PBEsol+U, on the structure from r2SCAN+rVV10 run on Mn3Sb2S6 (Cmc21) finished: electronic part of the relative permittivity (ε_el) = 11.81